First-principles data

Task: estimate the DFT (PBEsol) result for a Sn$_{In}$ center (next to 3 P and 1 Sb) in In$_3$GaP$_2$Sb$_2$ (#156) (with 8.33% tin) (remark: doubtful: the moment doesn't fit the electron count, so bands are partly filled on this k-mesh).
Answer: net magnetic moment of the simulation cell (spin only) 0.559 μB and maximum site-projected spin moment 0.087 μB